pristine Mo(110), surface Mo atom (bonded to 10 Mo, and to F and C of the adsorbate; level with the adsorbate-free surface's top heavy atom) beside intact adsorbed hexafluorobutadiene, surface coverage 0.89 nm⁻² by r2SCAN on r2SCAN+rVV10 geometries (remark: at best metastable, as a reacted form is lower) => atoms-in-molecules (AIM) charge on Mo in the ground state 0.20 e, q_Bader(Mo) with the core hole (hole charge included) -0.23 e